Computed values

Q: What does DFT (PBE) give for cubic MnAu₂Al (Fm3̄m)?
A: The crystal density is 12.13 g cm⁻³, the average nearest-neighbour interatomic distance is 2.765 Å, the unit-cell edge length a is 6.386 Å and the average Au-site bond length (8 nearest neighbors) is 2.765 Å.
Experiment gives it a = 6.36 Å (L21, 298 K).